## PdGeO3 [Pnma]
DFT (r2SCAN) results
V/N: 11.7 A^3/atom

## Fe3CoAs8 [No. 10]
DFT (r2SCAN) results
V/N: 15.3 A^3/atom

## Th3Au4Sn4 [No. 121]
DFT (r2SCAN) results
V/N: 28.6 A^3/atom

## Al4CON2 [I-42m]
DFT (r2SCAN) results
V/N: 10.8 A^3/atom